Formula & Space group & Functional & Density of electronic states g(E) within roughly 0.2 eV on either side of the Fermi level [states/eV per atom] \\
\hline
Mg2LaAg2 & I4/mmm & vdW-DF-cx & 0.698 \\